{"formula": "amorphous oxide of Ga and Zn in the atomic ratio 2:1", "case": "O atom (bonded to 2 Ga and 1 Zn at 1.83 to 1.94 Å) (the lower in coupling of 2 such), quenched, defect-free, sample ID 4", "xc": "LAK on r2SCAN geometries", "remark": "such values missed their lab check; a learned potential made the glass", "C_Q (e²qQ/h) of ¹⁷O [MHz]": 4.59}
{"formula": "tmeda adsorbed on Si-terminated NiSi2(111) precovered with 15.6 Ni per nm²", "case": "1.15 nm² cell, tmeda: tetramethylethylenediamine", "xc": "rev-vdW-DF2", "smallest bond length between N of the adsorbate and Ni of the surface [Å]": 2.08, "longest C-N bond length in the adsorbate [Å]": 1.50, "intramolecular C–C bond length of the adsorbed species [Å]": 1.53}
{"formula": "bixbyite In2O3", "case": "Sn–O complex (Sn_In–O_i), charge 0, spin 1/2, on the In site with 6 O at a mean 2.19 Å, about C1 symmetry, nucleus: O with 1 Sn at 2.04 Å, 1 In at 2.11 Å and 1 O at 2.14 Å, part of the defect and with the most spin", "xc": "r2SCAN on HSE06 geometries", "remark": "this charge is never the stable one", "CQ(¹⁷O) [MHz]": -9.55, "∫(ρ↑ − ρ↓) dV over the atom's Voronoi cell [electrons]": 0.568}
{"formula": "β-Si3N4(0001) bearing 6.0 NH2 and 6.0 NH per nm², following the adsorption of 5.3 HF per nm²", "case": "in-plane supercell area: 1.50 nm2", "xc": "r2SCAN+rVV10", "mean Bader charge before modification of surface Si bonded to 1 F of the added atoms [e]": 3.22, "q_Si from Bader analysis, averaged over surface Si with 1 bonded added F, after modification [e]": 3.27, "pre-modification average Si–N back-bond distance (bonds that remain unbroken) at surface Si sites that bind 1 added F [Å]": 1.723, "⟨d(Si–N)⟩ of the intact back bonds after modification for surface Si bonded to 1 of the added F atoms [Å]": 1.707}
{"formula": "Rh", "sg": "Fm-3m", "case": "randomly placed Ag atoms on Rh sites, 12.0 per 100 lattice sites", "xc": "PBEsol", "density [g/cm^3]": 12.4, "volume change relative to the perfect crystal with the same number of lattice sites (uncertainty at least 0.5 percentage points) [%]": 2.7}
{"formula": "an N vacancy with added F near the interface of HfO2 on GaN(0001)", "case": "1.5 Å into the GaN from interface 1, the Ga face, (0001), of GaN against HfO2", "xc": "HSE06", "remark": "one site in one model", "net magnetic moment (spin only) in charge state +2 [Bohr magnetons]": 0.00, "shortest bond distance from the F atom, to a neighbouring Ga, charge state +2 [Å]": 1.954, "IAO charge of the F atom, charge state +2 [e]": -0.45}
{"formula": "F-covered α-cristobalite SiO2(101) (4.9 F atoms/nm²)", "case": "one impact of a neutral 25 eV Ar atom, θi = 0°, b = 0.67 Å from F at +0.9 Å and 1.21 Å from Si at −0.6 Å relative to the top, T_slab = 0 K, at max force on the projectile", "xc": "r²SCAN", "remark": "not checked against measurements; one trajectory, not a mean", "E_pot − E_pot(slab at rest, projectile at ∞) [eV]": 8.96}
{"formula": "an extra Y atom in amorphous Ta39Al14N47", "case": "relaxed from the largest voids, mean over sites", "xc": "RPBE on r2SCAN geometries", "remark": "not checked against measurements; a learned potential made the glass", "E_sol (ref. bulk Y) [eV]": -0.31}